Computed values

Crystal, Space group, Theory, Mixing energy relative to Cu and Al in the Fm-3m structure [meV/atom]
cubic Al3Cu, "Pm-3m, #221", PET-OMat-S (machine-learned potential), -26.99